Simulation summary

[DFT-r2SCAN] Y-Pd-Al compound Y5PdAl4 in P4/mmm, (001) face, Al-terminated, with Y, Al, Y and Pd beneath: work function = 3.96 eV
[DFT-r2SCAN] thorium gold silicide ThAuSi in P-6m2, (10-10) face, Th-terminated, with Si beneath: work function = 2.67 eV
[DFT-r2SCAN] Sr-Ir-In compound Sr2IrIn8 in P4/mmm, (100) face, Sr2IrIn3-terminated, with 5 In beneath: work function = 3.09 eV
[DFT-r2SCAN] Y-Ag-Zn compound YAg2Zn3 in P6/mmm, (10-11) face, Ag-terminated, with Zn beneath: work function = 4.10 eV